Simulation summary

[r2SCAN+rVV10] Si(OEt)4 adsorbed on bare α-quartz SiO2(0001), closed by siloxane bridges, molecularly adsorbed at 0.70 per nm²: net Bader charge on the adsorbate = 0.02 e, vacuum level shift on adsorption = -0.20 eV
[r2SCAN+rVV10//rev-vdW-DF2] reaction of adsorbed TiF4 with adsorbed AlH3 to give adsorbed AlH3F and adsorbed TiF3 on Al-terminated γ-TiAl(110) (remark: the same calculation in rev-vdW-DF2 missed its lab check; the slab's lower magnetic state isn't used): activation barrier from the separately adsorbed reactants = 0.61 eV
[B3LYP-D4/C-PCM] third transition state in the aqueous cleavage of the Ge-O bond of Ge(OH)3-OGeH3 (a cluster model of GeO2) by H2O2 (keeping its O-O bond), 3 further explicit waters, etchant at 1 mol/L, associative path; at this point: H transfer: Ge-O distance (bond to the leaving group) = 1.881 Å, magnitude of the imaginary frequency = 182 cm-1
[r²SCAN] a-In–Ga–Zn–O with cation ratio In:Ga:Zn = 1:3:2, 12 In atoms, pristine, quenched model 4 (remark: such values missed their lab check, which had only other elements; a learned potential made the glass): mean size of the quadrupole coupling C_Q of ¹¹⁵In (over all) = 201 MHz, mean size of the quadrupole coupling C_Q of ¹¹⁵In (over the 7 bonded to 5 O) = 199 MHz, mean size of the quadrupole coupling C_Q of ¹¹⁵In (over the 5 bonded to 6 O) = 203 MHz
[B3LYP-D4/C-PCM] first transition state in the aqueous cleavage of the Si-N bond of Si(NHSiH3)2F-NHSiH3 (a cluster model of silicon nitride) by HF with HCl, 3 further explicit waters, etchant at 1 mol/L, its parts already together, associative path; at this point: Si-F forms: Si-N distance (bond to the leaving group) = 1.820 Å, magnitude of the imaginary frequency = 71 cm-1, Si-F distance (forming bond) = 2.744 Å, angle between the forming bond and the bond to the leaving group = 69 degrees
[r2SCAN on r2SCAN+rVV10 geometries] β-Si3N4(0001) with 6.0 NH2 and 6.0 NH per nm², F atom (bonded to C; 1.7 Å above the adsorbate-free surface's top heavy atom; one of 3 alike) of intact adsorbed hexafluoroacetylacetone (enol), coverage 0.67 per nm² (remark: at best metastable, as a reacted form is lower): Bader charge of F (ground state) = -0.67 e, Bader charge of F (with the core hole, counting its charge) = 0.06 e, adsorbate's gain of Bader electrons with the core hole (which overstates the charge transfer) = 0.09, range of the initial-state F 1s shifts over the like atoms (highest less lowest) = 0.12 eV
[scalar-relativistic CCSD(T)] P–Ir pair (neutral atoms, isolated), lowest-energy electronic solution found, head-on encounter, energy as ECM (remark: not checked against measurements; lacks spin-orbit coupling, which matters here): distance of closest approach (at 1 eV) = 1.594 Å, distance of closest approach (at 3 eV) = 1.547 Å, distance of closest approach (at 10 eV) = 1.436 Å, distance of closest approach (at 30 eV) = 1.271 Å, distance of closest approach (at 100 eV) = 1.041 Å, distance of closest approach (at 300 eV) = 0.816 Å
[RPBE on r2SCAN geometries] cubic NiAl (nickel monoaluminide) [Pm-3m], Mo_Al, element-rich limits at μi = μi(pure element) or where a vacancy formation energy reaches zero, other compounds neglected (remark: not checked against measurements): solution energy (Ni-rich, Mo from bulk Mo) = 0.92 eV, solution energy (Al-rich, Mo from bulk Mo) = 1.96 eV
[HSE06 at r2SCAN's lattice] monoclinic HfO2 [P21/c], C on O's site next to S on O's site, charge +4, at a 3-fold site of O, C1 symmetry: mean distance from C to 2 O neighbours (for the defect's C) = 1.308 Å
[r²SCAN] low-density a-InGaZnO4 (ρ = 4.75 g/cm³), In atom (neighbours O at 2.09, 2.16, 2.18, 2.35 and 2.39 Å; nearest metal In at 3.15 Å; 2.32 Å from the defect) at an O vacancy (charge +1; the missing O was bonded to 3 In and 1 Ga; nearest metals In at 2.3 Å, Ga at 2.3 Å, In at 2.4 Å, In at 2.5 Å and In at 3.6 Å) (remark: a learned potential made the glass; this form is never the stable one in HSE06): net s spin on the atom (in its PAW sphere) = 0.035 electrons, net p spin on the atom (in its PAW sphere) = 0.036 electrons, net d spin on the atom (in its PAW sphere) = 0.010 electrons
[HSE] interstitial H near the interface of Al2O3 on 4H-SiC(0001), 4.8 Å into the 4H-SiC from interface 2, the C face, (000-1), of 4H-SiC against Al2O3, bonded to 1 C + 1 Si at charge +1, bonded to 3 Si at charge -1 (remark: one site in one model; a metastable level; this method missed its lab check; includes rebonding): mass-weighted displacement ΔQ between the charge states (+1/0) = 1.7 amu^½ Å
[HSE06 on r2SCAN+rVV10 geometries] samarium-doped HfO2 in the polar Pca2_1 phase, Sm on 6.25% of cation sites with compensating V_O on 1.56% of O sites, zero stress, single Hf30Sm2O63 SQS, homogeneous polarization switching via the tetragonal phase (remark: the tetragonal structure is distorted; 4f levels left out): theoretical band gap (at the transition state) = 5.37 eV
[transition-state theory on rev-vdW-DF2//r2SCAN+rVV10] wurtzite CoO(0001) with 5.7 bridging OH per nm² (a model of native cobalt oxide), reaction MoCl5 → MoCl5* (between the inhibitors) at a full inhibitor layer of acetic acid (bound by AcOH + OH* → C2H3O2* + H2O; 5.7 per nm²), less one molecule per cell,, at a gas pressure of 10 Pa, in a 1.40 nm² simulation cell (remark: not checked against measurements; from a constrained structure, not a true saddle; its electronic state is in doubt; the top may be a constrained point on the way into the layer; this method nearly closes the oxide's gap; with estimated vibrations): log10 of the rate constant of the reaction from the adsorbed state in s⁻¹ (400 °C) = 9.4
[B2GP-PLYP-D3(BJ)//ωB97X-D3(BJ)] the gas-phase dissociative ionization e⁻ + InCl(NEtMe) → In(NEtMe)⁺ + Cl + 2 e⁻ (remark: not checked against measurements): thermochemical threshold energy at 0 K = 9.18 eV
[HSE] 4H-carborundum [P6_3mc], F_C-N_C pair, lowest-energy structure taken separately for each charge (remark: it may have changed its form; a charge isn't stable at this strain; not checked against measurements): transition level above the valence band top at -2% biaxial strain in the (001) plane (0/-1) = 2.999 eV
[optB88-vdW//rev-vdW-DF2] adlayer of tmeda on Si-terminated CoSi2(111), 1.49 nm² cell, tmeda: tetramethylethylenediamine (remark: not checked against measurements; lies above a mixture of thinner and denser layers in rev-vdW-DF2): mean adsorption energy per adsorbate (negative if bound) (2.0 per nm²) = -1.44 eV
[rev-vdW-DF2] a 5-atom Fe cluster on monolayer WSe2, lowest form found, unreacted with the surface (remark: the same calculation in r2SCAN+rVV10 missed its lab check): binding energy per atom against isolated adatoms (positive if bound) = 1.25 eV, energy to detach one atom as an isolated adatom = 1.62 eV, energy per atom relative to the bulk metal = 2.24 eV, binding energy per atom against free atoms (positive if bound) = 2.79 eV
[DFT-LDA] Ga-substituted wurtzite Al0.83Sc0.17N (33.3% cation-site substitution), cell and ions relaxed to zero stress, one Al24Ga16Sc8N48 SQS cell, single ferroelectric domain (remark: not checked against measurements): elastic constant C11 = 334 GPa, elastic constant C12 = 147 GPa, elastic constant C13 = 126 GPa, elastic constant C33 = 298 GPa, elastic constant C44 = 94 GPa
[transition-state theory on r2SCAN+rVV10] amorphous MoO3 with 4.1 OH per nm² (a model of molybdenum's native oxide), reaction Ru(tmm)(CO)3 → Ru(tmm)(CO)2* + CO (Ru(tmm)(CO)3 = tricarbonyl(trimethylenemethane)ruthenium) at a full inhibitor layer of (dimethylamino)trimethylsilane (bound by SiMe3(NMe2) + H* → SiC3H9* + C2H7N; 2.7 per nm²), 1.46 nm² cell, gas at 10 Pa (remark: not checked against measurements; one patch of a glass that a learned potential made; with estimated vibrations): log10 of the rate constant of desorption of the gaseous product in s⁻¹ (250 °C) = 12.3, log10 of the reaction probability per collision (250 °C) = -19.5
[r²SCAN] a-In–Ga–Zn–O with cation ratio In:Ga:Zn = 10:1:1, 13 O atoms (those within 4 Å of the defect) at an O vacancy (charge +2; the missing O was bonded to 4 In; nearest metals In at 2.3 Å, In at 2.4 Å, In at 2.4 Å, In at 2.8 Å and In at 3.4 Å) (remark: not checked against measurements; a learned potential made the glass; without the cell's charged background, about 0.2 eV higher per unit of positive charge): mean initial-state O 1s binding-energy shift (relative to the same atoms without the defect) = 0.18 eV
[PBE0-D4//rev-vdW-DF2] Cr(C5H7O2)3(cr), molecular crystal, SG P21/c, 4 f.u./primitive cell (remark: the same calculation in rev-vdW-DF2 missed its lab check on differences between like compounds): static sublimation energy (no vibrations) = 131.3 kJ/mol, sublimation enthalpy at 298 K = 126.4 kJ/mol, D4 dispersion part of the static sublimation energy = 140.0 kJ/mol
[r²SCAN] an O vacancy near the interface of HfO2 on Si(001), 3.8 Å into the amorphous HfO2 from interface 1, the upper (001) face of Si against HfO2, at a site bonded to 4 Hf, Fermi level at the VBM of Si, against O2 molecules (remark: one site in one model; not checked against measurements): formation energy (charge +1) = 4.68 eV, formation energy (charge 0) = 6.25 eV
[rev-vdW-DF2] dissociation of adsorbed HCN into adsorbed CH and N on CN-precovered Rh(111) (2.0 CN per nm²), lateral cell area: 1.01 nm² (remark: this method missed its lab check on clean surfaces' barriers): activation barrier from the adsorbed reactant = 0.85 eV, reverse activation barrier from the separately adsorbed products = 1.54 eV, energy of the transition state less that on the clean surface, both relative to the gas = 0.06 eV
[r²SCAN] hexagonal Ru (elemental ruthenium) [P6_3/mmc], Re on Ru's site at the coherent twin boundary on (10-12) (remark: not checked against measurements): segregation energy (on the tighter site in the fault plane, negative if bound) = -0.019 eV
[r²SCAN] wz-GaN:Zn,Ge with 8.33% Zn and 8.33% Ge as percentages of all cation sites, cell and ions relaxed to zero stress, one Ga40Zn4Ge4N48 SQS cell, single ferroelectric domain (remark: the same calculation in r2SCAN+rVV10 missed its lab check): piezoelectric constant d33 = 2.4 pm/V, piezoelectric constant d31 = -1.3 pm/V, piezoelectric constant d15 = -2.9 pm/V, piezoelectric constant d33,f of a clamped film (along c) = 1.79 pm/V
[RPBE-D3//r2SCAN+rVV10] WOCl4 on Si(100)-(2×1) with each dimer atom capped by a single H, molecularly adsorbed at 0.85 per nm² (remark: not checked against measurements; the gap nearly closes, so it's sensitive to the cell and method): adsorption energy (negative if bound) = -0.68 eV
[one-shot HSE06 on r2SCAN+rVV10 orbitals and geometries] free-standing (111) slab of cubic (Fm-3m) ZrO2 with 8 cation layers, no adsorbates, symmetry imposed (remark: not checked against measurements; keeps its phase only while its symmetry is held; the k-mesh can miss a band edge): ionisation energy (mean of both faces) = 7.90 eV, electron affinity (mean of both faces) = 2.74 eV, theoretical band gap (counting any surface states) = 5.16 eV
[r²SCAN] MoSi2 [I4/mmm], free-standing 0.8 nm diameter [100] nanowire, 12 atoms per repeat, as Mo4Si8, in a competing spin state with moments of up to 0.18 μB that sum to 0.26 μB: relative energy per 12-atom cell (above its nonmagnetic state) = -0.002 eV
[HSE06 ΔSCF on r2SCAN+rVV10 geometries] bare α-Al2O3(0001), C atom (bonded to 3 H and Si; one of 6 alike) of intact adsorbed SiMe3(NHSiMe3), coverage 0.73 per nm² (remark: its lab check passed, but had no case like this): core-level C 1s binding energy (from the vacuum level of the adsorbate-free surface, calibrated to one measured line) = 289.28 eV
[CCSD(T)//ωB97X-D3(BJ)] gas-phase dissociative electron attachment e⁻ + WO2Me → WO2 + CH3⁻ (remark: not checked against measurements; some of this molecule's thresholds have a large triples correction): thermochemical threshold energy at 0 K = 3.22 eV
[r2SCAN+rVV10] lutetium and tantalum co-doped Hf0.5Zr0.5O2, antipolar orthorhombic phase (Pbca), at 6.25% and 6.25% of cation sites, respectively, relaxed lattice parameters and positions (zero stress), one Hf14Zr14Lu2Ta2O64 SQS, no configurational averaging: effective coordination number of Lu = 6.8, mean bond length of Lu = 2.229 Å, effective coordination number of Hf = 6.8, mean bond length of Hf = 2.135 Å, effective coordination number of Zr = 6.8, mean bond length of Zr = 2.147 Å
[B3LYP-D4/C-PCM with no outer waters] aqueous species TiCl(H2O)5²⁺, S = 1/2 state in an octahedral environment: highest harmonic wavenumber = 3812 cm-1